Formula & Symmetry & Case & Theory & Remark & Isotropic part of the ¹⁷O hyperfine tensor [MHz] & Uniaxial hyperfine constant b of the oxygen-17 nucleus (A∥ = a + 2b) [MHz] & Quadrupolar coupling constant χ of oxygen-17 [MHz] & Integrated spin magnetization in the atom's Voronoi volume [electrons] \\
\hline
ordered Hf$_{0.5}$Zr$_{0.5}$O$_2$ & Pc, no. 7 & complex of lanthanum replacing zirconium and the hydrogen interstitial, polar orthorhombic phase, Hf and Zr in alternate (001) planes, charge -1, spin 1/2, about C1 symmetry, nucleus: O with 2 Zr at 2.02 to 2.24 Å, 1 Hf at 2.09 Å and 1 H at 2.12 Å, 2.24 Å from the atom with the most spin & PBEsol on HSE06 geometries & this charge is never the stable one & -6.04 & -2.05 & 1.58 & 0.044 \\